1. bare W(110), reaction Hf(NMe2)4 → C8H23HfN4* + H* (by C-H scission; Hf(NMe2)4 = tetrakis(dimethylamido)hafnium) at a full inhibitor layer of methanesulfonic acid (bound by MeSO3H → CH3SO3* + ½ H2; 6.1 per nm²), less one molecule per cell,, 1.48 nm² cell: r2SCAN+rVV10 (remark: an unconfirmed saddle; the inhibitors move aside, over an unknown barrier) Bader atomic charge of the W atom taking part in the reaction, at the transition state 0.16 e, Bader atomic charge of the C atom taking part in the reaction, at the transition state 0.58 e, Bader atomic charge of the H atom taking part in the reaction, at the transition state -0.23 e